Calculated properties

We ran DFT (PBEsol) on NbRuAgAl (F-43m) and found that its density of states within about 0.2 eV of the Fermi energy is 1.018 states/eV per atom and its average band velocity magnitude at EF is 2.455 10⁵ m/s.
We ran DFT (PBE) on YMnSi (P4/nmm) and found that its density of states within about 0.2 eV of the Fermi energy is 0.746 states/eV per atom, its spin polarisation near the Fermi level is -42.91 % and its highest spin moment of any atom is 1.956 μB.